Simulation summary

[r2SCAN+rVV10] tBuOH adsorbed on bare Co(0001), molecular adsorbate, areal density 1.19 nm⁻²: closest bonding distance of adsorbate O to surface Co = 2.14 Å, largest change in C-O bond length on adsorption = 0.032 Å, largest change in C-C bond length on adsorption = -0.011 Å